1. gaseous La(NH2)(NEtMe)2, name: amidobis(ethylmethylamido)lanthanum: ωB97X-D3(BJ) q_Hirshfeld(La) 0.83 e, Hirshfeld charge of the amido ligand -0.34 e, Hirshfeld charge on each ethylmethylamido ligand -0.24 e